Computed values

Task: estimate the r2SCAN result for BiSnAu (Fddd, no. 70).
Answer: density of states within about 0.4 eV of the Fermi level 0.388 states/eV per atom

Task: estimate the r2SCAN result for Y3Ni4Sn4 (Immm).
Answer: density of states within about 0.4 eV of the Fermi level 0.627 states/eV per atom

Q: What does PBEsol give for AuPd8Ge2 (C2/m, no. 12) (biaxially strained by +3% in the (001) plane, cell otherwise fixed)?
A: The density of states within about 0.4 eV of the Fermi level is 0.517 states/eV per atom and the mean in-plane stress, positive in tension is 9.243 GPa.

Q: What does TM give for Ni2FeB (Pnma, no. 62) ((001) in-plane biaxial strain of +0.5%)?
A: The density of states within about 0.4 eV of the Fermi level is 0.704 states/eV per atom, the spin polarisation near the Fermi level is -46.04 % and the largest spin moment on one atom is 2.437 μB.

Q: What does PBEsol give for V2Ti4C3N3 (P3m1) (remark: doubtful: two programs disagree under PBEsol)?
A: The density of states within about 0.4 eV of the Fermi level is 0.753 states/eV per atom and the largest spin moment on one atom is 0.289 μB.

Task: estimate the SOGGA result for NbPt3Se6Te2 (P3m1).
Answer: density of states within about 0.4 eV of the Fermi level 0.461 states/eV per atom

Q: What does r²SCAN+rVV10 give for Ag2CoSc3 (Cmmm, no. 65) ((001) in-plane biaxial strain of -1.2%)?
A: The density of states within about 0.4 eV of the Fermi level is 0.706 states/eV per atom, the energy relative to the unstrained cell is 2.171 meV/atom and the mean in-plane stress, positive in tension is -1.321 GPa.

Task: estimate the r2SCAN result for Ti2VSi3C6 (P3m1, no. 156) (uniaxial strain ∥ [11-20]: +1%).
Answer: density of states within about 0.4 eV of the Fermi level 0.279 states/eV per atom, energy relative to the unstrained cell 1.077 meV/atom and uniaxial stress, positive in tension 3.090 GPa

Task: estimate the r2SCAN result for LiMgAu8Zn2Ga4 (I4/mmm).
Answer: density of states within about 0.4 eV of the Fermi level 0.247 states/eV per atom

Q: What does OFR2 give for Zn4Pd4La3 (Immm, no. 71)?
A: The density of states within about 0.4 eV of the Fermi level is 0.539 states/eV per atom.

Task: estimate the PBEsol result for Co11Hf9 (I4/m, no. 87).
Answer: density of states within about 0.4 eV of the Fermi level 0.759 states/eV per atom

Task: estimate the HSEsol result for Sn5Si10C (P3m1, no. 156).
Answer: density of states within about 0.4 eV of the Fermi level 0.110 states/eV per atom

Q: What does TM give for MoHf4Si3 (I4/mcm, no. 140) ((110) in-plane biaxial strain of +1.6%)?
A: The density of states within about 0.4 eV of the Fermi level is 0.552 states/eV per atom.

Q: What does TM give for SnSc3O2 (P63/mmc, no. 194) (shear strain of +2.25% between the [0001] and [1-100] directions)?
A: The density of states within about 0.4 eV of the Fermi level is 0.474 states/eV per atom.

Q: What does HSE06 give for IrNb7 (R-3m, no. 166)?
A: The density of states within about 0.4 eV of the Fermi level is 0.680 states/eV per atom.

Task: estimate the LDA result for Sn7Ge2Si5 (R3m).
Answer: density of states within about 0.4 eV of the Fermi level 0.098 states/eV per atom